DFT results

Crystal & Space group & System & Theory & Remark & Result & experiment \\
\hline
Ba$_{2}$ZrTaO$_{6}$ & Fm$\bar{3}$m & on the lattice of Ba2TiTaO6 & HSE06 & - & density of states within about 0.2 eV of the Fermi energy 0.145 states/eV per atom & - \\
Sr2CdO2ClBr & I4mm & - & PBEsol & - & m$_{e}$* 0.30 m0 & - \\
Nb$_{4}$Cr & R$\bar{3}$m & - & MACE-MPA-0 (machine-learned potential) & - & elastic stiffness coefficient c$_{44}$ 62.59 GPa; Poisson's ratio (Voigt–Reuss–Hill average) 0.424; longitudinal wave velocity of the polycrystalline aggregate 5.428 km s⁻¹; polycrystalline shear wave velocity 1.972 km s⁻¹; Debye temperature (elastic) 260.7 K & - \\
A15 Mo$_{3}$Ir & - & at 7.5 GPa & MACE-MPA-0 (machine-learned potential) & - & mean atomic volume 14.9 A^3/atom & - \\
Ta$_{3}$Nb$_{4}$ & I4/mmm & -1.6% biaxial strain in the (001) plane & PET-OMAD-S (machine-learned potential) & without LO-TO splitting & highest Γ-point phonon frequency 201 cm-1 & - \\
Pb6SSe5 & C2/m & -1% biaxial strain in the (100) plane & HSE06 & without LO-TO splitting & highest Γ-point phonon frequency 169 cm-1 & - \\
MgCdO$_{2}$ & R3m & at 8 GPa & PBEsol & doubtful & mean clamped-ion dielectric constant 4.802; directionally averaged long-wavelength refractive index 2.191 & - \\
wurtzite mercuric sulfide & - & - & PET-MAD-S 1.6+D3(BJ) (machine-learned potential) & - & formation energy -0.27 eV atom⁻¹ & HgS (cinnabar (red), P3121): formation enthalpy -13.9 kcal/mol \\
Eu2Bi3 & Immm & - & HSE06 & - & density of states within about 0.2 eV of the Fermi energy 0.375 states/eV per atom; spin polarization P close to the Fermi level 3.27 %; largest single-site spin moment (m$_{max}$) 7.003 μB & - \\
SbNO & Cc & - & HSE06 & - & theoretical VBM–CBM gap 2.63 eV & - \\
ZrIn$_{2}$Ga & I4/mmm & at 1 GPa & r2SCAN-L & - & mean atomic volume 20.6 A^3/atom & - \\
GaGe$_{2}$Sb & I$\bar{4}$2d & - & PET-OMat-S (machine-learned potential) & - & B$_{0}$ 45 GPa & - \\
BaSrSeTe & R3m & - & WC & - & m$_{e}$* 0.33 m0 & - \\
Hf$_{3}$ZrN$_{2}$ & Amm2 & - & optB86b-vdW & - & density of states within about 0.2 eV of the Fermi energy 0.429 states/eV per atom & - \\
Nb$_{3}$Mo$_{5}$ & C2 & - & r²SCAN & - & ρ 9.586 g cm⁻³; average nearest-neighbor distance 2.749 angstrom; length of lattice vector a 5.533 angstrom; b lattice parameter 9.098 angstrom; c lattice constant 5.531 angstrom; β (conventional cell) 109.3 degrees & - \\
CdZn$_{2}$In$_{2}$O$_{6}$ & R3m & at 2.5 GPa & MACE-MPA-0 (machine-learned potential) & - & lowest zone-centre optic mode frequency (negative when imaginary) 43.22 cm-1 & - \\